Computed values

r²SCAN+rVV10//rev-vdW-DF2 predicts that the Al(CH₃)F adsorbate on the Al/Ir-terminated IrAl(110) facet (remark: the same calculation in rev-vdW-DF2 missed its lab check) has a ΔEf [Al(s), CH₄(g), HF(g), H₂(g) reference] of -2.95 eV.

HSE06 predicts that a substitutional chlorine impurity (Cl_O) in amorphous In-Ga-Zn-O of composition In:Ga:Zn = 3:2:1 (at an O site originally bonded to Ga at 1.82 Å, Zn at 1.88 Å, In at 2.14 Å, Fermi level at the conduction band minimum, against ½Cl2 and ½O2) (remark: a learned potential made the glass; not checked against measurements; one site in one model) has an energy required to form the defect in charge state +1 of 2.09 eV and an energy required to form the defect in charge state -1 of 4.06 eV.

rev-vdW-DF2 predicts that CH₃CH on Ru(101̄1) (remark: this method missed its lab check; some starts fell apart, so it may be short-lived) has an E_form using CH₄ gas and H₂ gas as references of 0.69 eV.

HSE06 (relaxed in HSE06) gives an interstitial N2 molecule in amorphous In-Ga oxide (In:Ga = 1:5) (at a site beside a void where it rests at charge 0 as an N2 molecule, with N bonded to no metal, and N bonded to no metal, Fermi level at the conduction band minimum, against N2 gas) (remark: a learned potential made the glass; not checked against measurements; without dispersion; one site in one model) an energy required to form the defect in charge state 0 of 0.83 eV.